First-principles data

gaseous SeH(SiH3), name: hydrido(silyl)selenium / binary-encounter-Bethe (BEB) theory on Hartree-Fock orbitals with an ωB97M-V threshold (remark: not checked against measurements) / electron-impact TICS at 10 eV: 0.145 Å² / electron-impact TICS at 12 eV: 0.650 Å² / electron-impact TICS at 15 eV: 1.94 Å² / electron-impact TICS at 20 eV: 4.29 Å² / electron-impact TICS at 30 eV: 7.18 Å² / electron-impact TICS at 50 eV: 8.93 Å²
ZrCl4 on clean α-MoO3(010), molecularly adsorbed at 0.77 per nm² / r2SCAN+rVV10 / length of the shortest adsorbate-to-surface Zr-O bond: 2.41 Å / largest Zr-Cl bond length change upon adsorption: 0.033 Å
bare Rh(111), intact adsorbed C2H4, coverage 1.01 per nm² / r2SCAN on r2SCAN+rVV10 geometries / Φ (with adsorbate): 4.68 eV
amorphous InGaZnO4 generated with a cooling rate of 270 K/ps, 24 In atoms, melt-quench model no. 7, without defects / HSE06 on r2SCAN geometries (remark: such values missed their lab check, which had only other elements; a learned potential made the glass) / mean absolute C_Q(¹¹⁵In) (all sites): 217 MHz / ¹¹⁵In QCC C_Q (mean magnitude over the 9 atoms with an oxygen coordination number of 5): 242 MHz / ¹¹⁵In QCC C_Q (mean magnitude over the 13 atoms with an oxygen coordination number of 6): 201 MHz
GaN (P63mc) with Se on 2.08% of the N sites (9.2×10²⁰ cm⁻³), periodic array of neutral dopants, at the undoped r2SCAN lattice, no spin-orbit coupling / HSE06 on r2SCAN geometries (remark: this method missed its lab check) / optical effective mass for E ∥ c (pure host, rigid bands, equal electron count): 0.376 mₑ / optical effective mass perpendicular to the c axis (undoped host, rigid bands, same electron concentration): 0.423 mₑ
surface reaction Cp_ad → cyclo[CCHCHCHCH]_ad + H_ad on CoSi(100) terminated by Co and Si / harmonic transition-state theory on rev-vdW-DF2 (remark: this method missed its lab check on barriers; the barrier may be too low, as DFT didn't follow the whole path) / log10 of the forward rate constant in s⁻¹ at 200 °C: 2.5 / log10 of the forward rate constant in s⁻¹ at 300 °C: 4.3 / log10 of the forward rate constant in s⁻¹ at 400 °C: 5.6 / log10 of the reverse rate coefficient in s⁻¹ per surface site at 300 °C, for unit coverages of the reacting species: 7.0
Ti in P63/mmc, in tension along [10-10], other stresses relaxed / GGA-PBEsol (remark: the same calculation in r2SCAN missed its lab check; in r2SCAN the structure is unstable, or nearly so, even before it's strained; sensitive to the electronic smearing; earlier instabilities weren't tested) / ideal tensile strength σ_ideal at the first Cauchy stress maximum: 11.9 GPa
C in Fd-3m, knocked-on carbon atom, struck atom bonded to 4 C, 184 atoms per cell, 0 K, momentum transfer along [-1 -0.32 -0.49], 54° off the direction to a bonded atom, C lying 2.9 Å downrange at a lateral offset of 0.4 Å / r2SCAN molecular dynamics (remark: not checked against measurements; run without spin, though a magnetic state lies lower) / stored energy E_stored of the relaxed displacement damage from a primary knock-on atom of 42.8 eV: 20.67 eV
clean TiN(100), inhibitor layer of (diethylamino)trimethylsilane (bound by SiMe3(NEt2) → SiC7H18N* + ½ H2), 1.78 nm² supercell, coverage of 0.6 molecules/nm² / r2SCAN+rVV10 (remark: this layer may not form) / E_vac − E_F: 2.76 eV
third transition state in the aqueous cleavage of the Si-Ge bond of SiH(GeH3)2-GeH3 (a cluster model of SiGe) by F⁻, 3 further explicit waters, etchant at 1 mol/L, associative path; at this point: Si-O forms and H transfer / ωB97M-V/SMD//B3LYP-D4 / net atomic charge of the silicon centre from intrinsic atomic orbitals: 0.83 e / intrinsic atomic orbital (IAO) charge of the departing germanium: -0.13 e / Wiberg bond index of the forming Si–O bond: 0.40
CHF3 adsorbed on bare cubic TaN(100), distorted, coverage 0.65 per nm², intact / r2SCAN+rVV10 (remark: the thin slab distorts; the surface is metastable, as it has a lower form) / distortion energy of the surface on adsorption: 0.02 eV / adsorbate strain energy (distortion/interaction analysis): 0.04 eV / E_int between the deformed adsorbate and surface: -0.51 eV / nonlocal dispersion contribution to the adsorption energy: -0.21 eV / adsorption ΔZPE: 0.02 eV / highest harmonic wavenumber of the adsorbate: 3137 cm^-1
the aqueous cleavage of the Si-N bond of Si(OH)3-NH2 (a cluster model of silicon nitride) by acid hydrolysis with H3O⁺, 3 further explicit waters, etchant at 1 mol/L, associative path / ωB97M-V/C-PCM//B3LYP-D4 (remark: this method missed its lab check) / G_rel of the reactant complex (RC) at 25 °C, with the infinitely separated reactants set to zero: -16.8 kJ mol⁻¹ / G_rel of the 1st TS (forming Si–O bond, 25 °C, zero at separated reactants): -12.8 kJ mol⁻¹ / ΔG(INT1, adduct) at 25 °C relative to separated reactants: -15.3 kJ mol⁻¹ / G(INT2, adduct) − G(separated reactants) at 25 °C: 2.0 kJ mol⁻¹ / ΔG(separated reactants → Si-N cleavage TS3) at 25 °C: 12.4 kJ mol⁻¹ / ΔG of the product complex vs. separated reactants (25 °C): -82.2 kJ mol⁻¹
surface reaction CH2OH(ads) → HCHO(ads) + H(ads) on the Mo/N-terminated (001) plane of β-Mo2N / r2SCAN+rVV10//rev-vdW-DF2 (remark: not checked against measurements; the program warned about an electronic state) / reaction energy at infinite separation of the adsorbed species: -0.89 eV
monoclinic HfO2 in P21/c, point defect H_O, threefold-coordinated O site, +1 charge state, free-carrier scattering neglected, defect concentration 1×10²⁰ cm⁻³, lattice parameters a < b < c / PBEsol (partly with r2SCAN force constants) + T-matrix and Boltzmann transport (remark: the same calculation in r2SCAN missed its lab check on dopants that give free carriers; the defect's scattering is probably a little low; the host's anharmonic force constants fit less well than usual) / κ_L along a at 300 K: 12.1 W m-1 K-1 / b-axis lattice thermal conductivity κ_lat at 300 K: 13.8 W m-1 K-1 / lattice contribution to the thermal conductivity normal to both the a and b axes at 300 K: 10.5 W m-1 K-1
polar orthorhombic (Pca21) ZrO2 with Y on 12.5% of the cation sites and compensating vacancies on 3.12% of the O sites, (001) film at +2% biaxial strain, one quasi-random Zr28Y4O62 cell / LDA (remark: not checked against measurements; a more distorted form of the stress-free polar phase is lower) / tr(ε^S)/3 (static, relative): 26.3 / ε_⊥ (static, normal to the film plane, fixed strain): 29.2 / mean optical dielectric constant: 5.27 / long-axis (a) static dielectric constant, strain-clamped: 22.0 / ε_22^S (static): 27.6 / ε_33^S (static, polar axis c): 29.2
coincidence interface of tetragonal MoSi2(110) with bcc Ta(110), heterointerface cell of 3:7 surface cells at 24.7°, Ta lattice strained to fit by 1.4% and -3.1% / GGA-PBEsol (remark: the same calculation in r2SCAN missed its lab check; an idealized interface) / interfacial work of adhesion: 4.54 J/m²
amorphous multicomponent oxide with In, Ga and Zn cations in a mole ratio of 1:1:2, O atom (of those within 4 Å) whose 1s level changes most at an O vacancy holding one H (charge -1; with two electrons trapped on metals) / r2SCAN ΔSCF (remark: not checked against measurements; a learned potential made the glass; most sites may ionize in a larger cell; most sites include a lasting rearrangement of the glass; most sites are probably less stable than at charge +1) / 1σ spread of the O 1s core-level binding-energy shift over 13 sites: 0.64 eV
gas-phase reaction CoCp(CO) + Si(OH)2(OSiH3)2 → CoH(OSi(OH)(OSiH3)2)Cp(CO), second reactant: a molecular model of a geminal silanol; surface modeled: silica / PW6B95-D3(BJ)//ωB97X-D3(BJ) (remark: not checked against measurements) / activation enthalpy ΔH‡ at 298 K for the triplet pathway from isolated reactants: 114.2 kJ mol⁻¹
surface scission of the Ni–CH3CH(CH3)NCHCHNC(CH3)CH3 bond, Ni(CH3CH(CH3)NCHCHNC(CH3)CH3)* → Ni* + CH3CH(CH3)NCHCHNC(CH3)CH3*, on NiSi(111) with mixed Ni/Si termination / RPBE//rev-vdW-DF2 (remark: the saddle has no imaginary mode on a rigid slab; the barrier may be far too high, as the path may not begin at the reactant's lowest pose) / energy barrier for the surface reaction from the adsorbed initial state: 0.40 eV
MoI2 in Cmce / rev-vdW-DF2 / maximum phonon frequency without LO-TO splitting: 291 cm^-1 / zero-point energy: 0.025 eV atom⁻¹ / molar vibrational entropy at 298 K (per mole of formula units): 124.3 J/(mol K)
gaseous (tert-butylimido)tris(diethylamido)niobium (Nb(NtBu)(NEt2)3), C atom (bonded to 2 H, N and C; one of 6 alike), isolated molecule / PBEsol ΔSCF on r2SCAN+rVV10 geometries (remark: its lab check passed, but lacked some of these elements) / C 1s core-electron binding energy (CEBE) relative to vacuum after calibration to a single measured line: 290.76 eV / C 1s XPS peak shift in binding energy, referenced to C with 4 bonded H neighbours in CH4 vapour: -0.08 eV
gaseous IrOCl3⁺, cation of: trichlorooxoiridium / ωB97M-V//ωB97X-D3(BJ) / multiplicity of the most stable spin state: 2
Ru(0001), with a quarter layer of O in hcp hollows (2×2), C atom (bonded to 2 H, O and C; one of 4 alike) of intact adsorbed Si(OEt)4, coverage 0.99 per nm² / r2SCAN ΔSCF on r2SCAN+rVV10 geometries (remark: not checked against measurements) / initial-state part of the C 1s shift (relative to C bonded to 2 H, O and C in gaseous Si(OEt)4, after adding the adsorbate-free surface's work function): 1.67 eV
gaseous TaCl2(OMe), name: dichloro(methoxo)tantalum / ωB97X-D3(BJ) / zero-point vibrational energy: 1.202 eV / lowest vibrational frequency in the harmonic approximation: 44 cm^-1 / maximum harmonic wavenumber ν̃_max: 3158 cm^-1